Mg<sub>2</sub>AsN<sub>3</sub> in Cmc2<sub>1</sub>, No. 36
functional: DFT (r2SCAN)
directionally averaged hole effective mass (harmonic mean): 1.310 m₀
polycrystalline shear modulus in the Voigt-Reuss-Hill approximation: 77.74 GPa
Young's modulus (Voigt–Reuss–Hill average): 197.8 GPa
max. Γ phonon freq. (computed cell): 848.5 cm^-1
Poisson's ratio (Voigt–Reuss–Hill average): 0.273
v<sub>L</sub> (polycrystal): 8.059 km/s

ordered Hf<sub>3</sub>Te<sub>0.5</sub>Se<sub>1.5</sub> in Amm2, No. 38, under biaxial strain of +1% in the (001) plane
functional: rVV10
lowest ω<sub>opt</sub>(Γ) (< 0 if imaginary): 63.46 cm^-1